| compound | space group | system | functional | remark | result |
|---|---|---|---|---|---|
| Sc2YN3 | Immm | under an applied pressure of 6 GPa | DFT-PBE | - | lattice constant a 3.250 angstrom; cell parameter along the b axis 4.627 angstrom; lattice constant c 9.773 angstrom; density ρ 4.991 g cm⁻³; mean nearest-neighbour (NN) spacing 2.257 angstrom; min. Y–1NN distance 2.313 angstrom |
| cesium strontium bromide (CsSrBr3) | Pnma | +3% biaxial strain in (001), no Poisson relaxation | SevenNet-0 (machine-learned potential) | - | energy relative to the unstrained structure 7.932 meV atom⁻¹; average in-plane stress (tensile positive) 0.960 GPa |
| ordered K0.6Na0.4Cl | Immm | +1% strain along [010], no Poisson relaxation | DFT-PBEsol | - | energy relative to the unstrained structure 0.004 meV atom⁻¹; uniaxial tensile stress (negative in compression) 0.443 GPa |
| normal spinel magnesium orthostannate | - | - | DFT-PBE | - | calculated lowest direct band-gap energy E_dir 1.905 eV |
| Cd2MoC2 | Imm2 | - | DFT-PBEsol | - | near-Fermi-level density of states (DOS, window half-width ≈ 0.2 eV) 0.270 states/eV per atom |
| ZnNiCd2F8 | Immm | - | DFT-PBEsol | - | maximum site-projected spin moment 1.673 μB |
| Fe15Co | Pm-3m | - | MACE-MPA-0 (machine-learned potential) | - | volume per atom 11.9 Å3/atom |
| C54 TiSi2 | Fddd | +2% uniaxial strain along [001] | DFT-PBE | doubtful | energy relative to the unstrained structure 6.461 meV atom⁻¹ |
| indium(II) selenide (InSe) | - | free-standing 2D crystal, +2% equibiaxial in-plane strain | DFT (LDA) | - | ionization potential 6.00 eV |
| Ti2ZrWSi4 | Pm | - | DFT-PBE | - | density ρ 6.534 g cm⁻³; mean nearest-neighbour (NN) spacing 2.506 angstrom; lattice constant a 5.046 angstrom; cell parameter along the b axis 3.719 angstrom; lattice constant c 6.544 angstrom; β angle of the conventional unit cell 91.39 deg |
| AuLi2Ge | F-43m | under uniaxial strain of +1.6% in the [001] direction | DFT-PBE | - | near-Fermi-level density of states (DOS, window half-width ≈ 0.2 eV) 0.257 states/eV per atom; mean Fermi velocity ⟨vF⟩ 9.672 10⁵ m/s; energy relative to the unstrained structure 0.301 meV atom⁻¹; uniaxial tensile stress (negative in compression) 0.422 GPa |
| InFeBa2F9 | P2_1 | - | PBE+U | - | E_f -3.42 eV/atom |